First-principles data

With r²SCAN+rVV10, we obtain for tetragonal (P42/nmc) HfO2:Y with Y at a cation-site fraction of 6.25% and compensating V_O at an O-site fraction of 1.56% (zero pressure, one Hf30Y2O63 SQS) (remark: not checked against measurements) a computed bandgap (counting any defect levels) of 4.97 eV. Calculations on (Nb, N)-codoped Pbcn Hf0.5Zr0.5O2 with 12.5% of the cations replaced by Nb and 6.25% of the anions by N (zero pressure, one Hf14Zr14Nb4O60N4 SQS) with HSE06 on r²SCAN+rVV10 geometries (remark: not checked against measurements) yield a computed bandgap (counting any defect levels) of 4.45 eV. Calculations on an H-type MoS2/WS2 heterobilayer with AbA/BaB stacking (bottom/top) (sites labeled bottom to top, uppercase for anions and lowercase for cations, strained to the same lattice parameter) with rev-vdW-DF2 with spin-orbit coupling (remark: not checked against measurements) yield a computed bandgap of 1.23 eV. Calculations on co-substituted antipolar Pbca-Hf0.5Zr0.5O2 with Nb at a cation fraction of 6.25% and N at an anion fraction of 3.12% (zero pressure, one Hf15Zr15Nb2O62N2 SQS) with HSE06 on r²SCAN+rVV10 geometries (remark: not checked against measurements) yield a computed bandgap (counting any defect levels) of 4.50 eV. Calculations on polar orthorhombic (Pca21) HfO2 with La on 12.5% of the cation sites and Mo on 6.25% of the cation sites (stress-free, one quasi-random Hf26La4Mo2O64 cell, uniform polarization reversal with oxygen crossing the cation planes, through Pbcm) with HSE06 on r²SCAN+rVV10 geometries yield a computed bandgap (at the transition state) of 2.59 eV. With HSE06 on r²SCAN+rVV10 geometries, we obtain for co-substituted antipolar Pbca-HfO2 with Ta at a cation fraction of 3.12% and N at an anion fraction of 1.56% (zero pressure, one Hf31TaO63N SQS) (remark: not checked against measurements) a computed bandgap (counting any defect levels) of 5.26 eV. Calculations on tetragonal (P42/nmc) Hf0.5Zr0.5O2:Mg with Mg at a cation-site fraction of 3.12% and compensating V_O at an O-site fraction of 1.56% (εxx = εyy = -1% referred to the polar phase's (001) plane, this phase's own lowest-energy orientation, one SQS realization, Zr16Hf15MgO63) with LDA (remark: not checked against measurements) yield a computed bandgap (counting any defect levels) of 4.09 eV. Calculations on Zr-substituted Al0.75Sc0.25N in the rocksalt structure (cation-site occupancy: 18.8% Zr, 6.25% compensating vacancies) (zero pressure, one Al24Sc12Zr9N48 SQS) with r2SCAN (remark: the same calculation in HSE06 missed its lab check) yield a computed bandgap (counting any defect levels) of 1.01 eV. With HSE06 on r²SCAN+rVV10 geometries, we obtain for tetragonal (P42/nmc) Hf0.5Zr0.5O2:Ca with Ca at a cation-site fraction of 3.12% and compensating V_O at an O-site fraction of 1.56% (εxx = εyy = -1% referred to the polar phase's (111) plane, this phase's own lowest-energy orientation, one SQS realization, Zr16Hf15CaO63) (remark: not checked against measurements; the tetragonal cell is distorted, and is tetragonal only on average) a computed bandgap (counting any defect levels) of 5.59 eV. With r²SCAN+rVV10, we obtain for tin-doped ZrO2, orthorhombic, space group Pbcn (No. 60), 25% cation-site doping (zero pressure, one Zr24Sn8O64 SQS) (remark: not checked against measurements) a computed bandgap (counting any defect levels) of 4.43 eV. With LDA, we obtain for wurtzite-phase Al0.67Sc0.33N in which 2.08% vacancies on the cation sublattice are compensated by 2.08% vacancies on the nitrogen sublattice (zero pressure, one Al31Sc16N47 SQS) (remark: the same calculation in HSE06 missed its lab check) a computed bandgap (counting any defect levels) of 1.40 eV. With r2SCAN, we obtain for HfO2 with the monoclinic P21/c structure, Al acceptors on 6.25% of the cation sublattice, O-site vacancies (1.56%) providing charge compensation (εxx = εyy = -2% referred to the polar phase's (001) plane, this phase's own lowest-energy orientation, one SQS realization, Hf30Al2O63) (remark: not checked against measurements) a computed bandgap (counting any defect levels) of 4.57 eV. Calculations on the Ruddlesden-Popper phase Ca2HfO4 ((001) film under 0% biaxial strain, Pbca) with DD-PBE0 on r²SCAN+rVV10 geometries (remark: not checked against measurements) yield a computed bandgap of 6.83 eV. Calculations on zinc blende AlN with Si on 18.8% of the cation sites and compensating vacancies on 6.25% of the cation sites (stress-free, one quasi-random Al36Si9N48 cell) with PBEsol (remark: the same calculation in HSE06 missed its lab check) yield a computed bandgap (counting any defect levels) of 1.96 eV. Calculations on sphalerite-type AlN with Nd occupying 33.3% of the cation sublattice (zero pressure, one Al32Nd16N48 SQS) with HSE06 on r²SCAN+rVV10 geometries (remark: this method missed its lab check; 4f levels left out) yield a computed bandgap (counting any defect levels) of 3.38 eV. With LDA, we obtain for Sc-doped polar orthorhombic HfO2 (Pca2₁) with Sc on 6.25% of cation sites and charge-compensating vacancies on 1.56% of O sites (εxx = εyy = -3% referred to the polar phase's (001) plane, this phase's own lowest-energy orientation, one SQS realization, Hf30Sc2O63) (remark: not checked against measurements) a computed bandgap (counting any defect levels) of 3.44 eV. With PBEsol, we obtain for the Ruddlesden-Popper phase Ca2TiO4 ((001) film under 0% biaxial strain, Pbca) (remark: not checked against measurements) a computed bandgap of 2.40 eV. Calculations on tetragonal (P42/nmc) ZrO2 with Tm on 18.8% of the cation sites and compensating vacancies on 4.69% of the O sites (stress-free, one quasi-random Zr26Tm6O61 cell) with PBEsol (remark: not checked against measurements; nearer to cubic than to tetragonal; 4f levels left out) yield a computed bandgap (counting any defect levels) of 3.76 eV. Calculations on Y-doped polar orthorhombic Hf0.5Zr0.5O2 (Pca2₁) with Y on 6.25% of cation sites and charge-compensating vacancies on 1.56% of O sites (εxx = εyy = +3% referred to the polar phase's (001) plane, this phase's own lowest-energy orientation, one SQS realization, Hf15Zr15Y2O63) with r²SCAN+rVV10 (remark: not checked against measurements) yield a computed bandgap (counting any defect levels) of 3.86 eV. With HSE06 on r²SCAN+rVV10 geometries, we obtain for (Be + Ta)-doped rutile TiO2 (16-f.u. cell, Ti sites substituted with 1 Be and 2 Ta) (most stable ordering identified (Cm), optimized at zero stress) (remark: not checked against measurements; the rutile cell is partly reconstructed; the rutile cell can't hold a distortion that may lower it) a computed bandgap of 3.55 eV. Calculations on Hf-doped wurtzite Al0.75Sc0.25N with Hf on 12.5% of cation sites and charge-compensating vacancies on 4.17% of cation sites (zero pressure, one Al28Sc12Hf6N48 SQS) with HSE06 (remark: this method missed its lab check) yield a computed bandgap (counting any defect levels) of 3.77 eV. Calculations on rutile-structured TiO2 with 2 aluminum substituted for titanium and 1 missing oxygen atom per 16 formula units (lowest-energy configuration found, (101) film coherently strained to IrO2, space group P1) with PBEsol (remark: not checked against measurements; the rutile cell can't hold a distortion that may lower it; functionals give different space groups; for one orientation of the dopants) yield a computed bandgap of 2.01 eV. With HSE06, we obtain for Ge-doped wurtzite GaN with Ge on 18.8% of cation sites and charge-compensating vacancies on 6.25% of cation sites (zero pressure, one Ga36Ge9N48 SQS) (remark: this method missed its lab check) a computed bandgap (counting any defect levels) of 2.48 eV. Calculations on perovskite SrSnO3 ((110) film at +2% biaxial strain, space group Pnma) with PBEsol (remark: not checked against measurements) yield a computed bandgap of 1.81 eV. Calculations on Ca-doped polar orthorhombic HfO2 (Pca2₁) with Ca on 3.12% of cation sites and charge-compensating vacancies on 1.56% of O sites ((111) layer, +2% biaxial strain, one quasi-random Hf31CaO63 structure, lowest polarization-inversion path found with no constraint on the path, 32 formula units) with HSE06 on r²SCAN+rVV10 geometries yield a computed bandgap (at the transition state) of 5.55 eV. With HSE06 on r²SCAN+rVV10 geometries, we obtain for polar orthorhombic (Pca21) ZrO2 with Ba on 3.12% of the cation sites and compensating vacancies on 1.56% of the O sites ((111) film at +3% biaxial strain, one quasi-random Zr31BaO63 cell, uniform polarization reversal with the polar and spacer layers swapping roles) (remark: the band's highest image may be no saddle) a computed bandgap (at the transition state) of 5.35 eV. With r²SCAN+rVV10, we obtain for wurtzite-structure AlN alloyed with In at 8.33% cation-site occupancy, In atoms filling entire columns along c (σ = 0, Al44In4N48 supercell) (remark: the same calculation in HSE06 missed its lab check) a computed bandgap (counting any defect levels) of 4.11 eV. Calculations on an R-type MoSe2 homobilayer with AbA BcB stacking (with -1% biaxial strain applied, stacking notation starts at the bottom, capitals mark anions) with rev-vdW-DF2 (remark: not checked against measurements) yield a computed bandgap of 1.24 eV. Calculations on (Mg, W)-codoped w-GaN with Mg on 25% and W on 8.33% of cation sites (zero pressure, one Ga32Mg12W4N48 SQS) with HSE06 (remark: this method missed its lab check) yield a computed bandgap (counting any defect levels) of 1.75 eV. With HSE06 on r²SCAN+rVV10 geometries, we obtain for monoclinic (P21/c) ZrO2 with Ce on 6.25% of the cation sites (clamped to the polar phase's (111) plane at +2% biaxial strain, in its own lowest orientation, one quasi-random Zr30Ce2O64 cell) (remark: not checked against measurements) a computed bandgap (counting any defect levels) of 4.23 eV. Calculations on polar orthorhombic (Pca21) ZrO2 with Ge on 6.25% of the cation sites ((001) film at +2% biaxial strain, one quasi-random Zr30Ge2O64 cell, uniform polarization reversal through the tetragonal structure) with HSE06 on r²SCAN+rVV10 geometries yield a computed bandgap (at the transition state) of 5.50 eV. With HSE06 on r²SCAN+rVV10 geometries, we obtain for Yb-doped wurtzite AlN with Yb on 16.7% of cation sites (zero pressure, one Al40Yb8N48 SQS) (remark: this method missed its lab check; 4f levels left out) a computed bandgap (counting any defect levels) of 4.86 eV.